DFT results

Ru3Ni3Co2 (Immm) | DFT-r2SCAN (remark: doubtful: two programs disagree under PBEsol) | excess enthalpy over a mechanical mixture of P4/mmm CoNi3 and P4/mmm CoRu3: 42.84 meV/atom